{"formula": "AlCr2VO6", "sg": "R3", "xc": "r2SCAN", "formation energy [eV per atom]": -2.7}
{"formula": "Hf20InC16Sb8", "sg": "P-3m1", "xc": "r²SCAN+rVV10", "formation energy [eV per atom]": -0.9}
{"formula": "Mn4Co5Si4", "sg": "P-43m", "xc": "r2SCAN", "formation energy [eV per atom]": -0.3}
{"formula": "Cu2AlS3", "sg": "Cc", "xc": "r2SCAN", "formation energy [eV per atom]": -0.7}
{"formula": "TaNb2WSe8", "sg": "Imm2", "xc": "vdW-DF-cx", "formation energy [eV per atom]": -0.8}
{"formula": "Ti4GaPb2C2", "sg": "P6_3/mmc", "xc": "r2SCAN", "formation energy [eV per atom]": -0.6}
{"formula": "Be2GaGe2N5", "sg": "Cmc2_1", "xc": "HSEsol", "formation energy [eV per atom]": -0.7}
{"formula": "LiNi2Si4", "sg": "R-3m", "xc": "r2SCAN", "formation energy [eV per atom]": -0.3}
{"formula": "La3SiN", "sg": "Pm-3m", "xc": "r2SCAN", "formation energy [eV per atom]": -0.9}
{"formula": "MnCo3Al4", "sg": "R-3m", "xc": "r2SCAN", "formation energy [eV per atom]": -0.4}
{"formula": "KCu3Cr6O12", "sg": "P-62m", "xc": "r2SCAN", "formation energy [eV per atom]": -2.0}
{"formula": "Sc3HfCu8", "sg": "P4/mmm", "xc": "r2SCAN", "formation energy [eV per atom]": -0.2}
{"formula": "Ba3Sr4Ge13", "sg": "P2_1/m", "xc": "r2SCAN", "formation energy [eV per atom]": -0.6}
{"formula": "Cs4PtSn9", "sg": "I4mm", "xc": "r²SCAN+rVV10", "formation energy [eV per atom]": -0.3}
{"formula": "Na2Pt2In", "sg": "P-3m1", "xc": "r²SCAN+rVV10", "formation energy [eV per atom]": -0.3}
{"formula": "GdAg16In15Se16S16", "sg": "P2", "xc": "r²SCAN+rVV10", "formation energy [eV per atom]": -0.6}
{"formula": "Cs8USn7I8O48", "sg": "C2", "xc": "r2SCAN", "formation energy [eV per atom]": -1.2}
{"formula": "YCo2Al", "sg": "Pmma", "xc": "r2SCAN", "formation energy [eV per atom]": -0.3}
{"formula": "vanadium diantimonide", "sg": "I4/mcm", "xc": "r2SCAN", "formation energy [eV per atom]": -0.1}
{"formula": "calcium pyrotantalate", "sg": "Fd-3m", "xc": "HSEsol", "formation energy [eV per atom]": -3.2}
{"formula": "Cd5Se4S", "sg": "P3m1", "xc": "HSE06+D3", "formation energy [eV per atom]": -0.7}
{"formula": "Sc6ReN8", "sg": "Fm-3m", "xc": "r2SCAN", "formation energy [eV per atom]": -1.7}
{"formula": "GaHfOSe2", "sg": "R3m", "xc": "r2SCAN", "formation energy [eV per atom]": -1.8}
{"formula": "Ti24Sn12O", "sg": "P-62m", "case": "ISPIN = 1", "xc": "r2SCAN", "formation energy [eV per atom]": -0.5}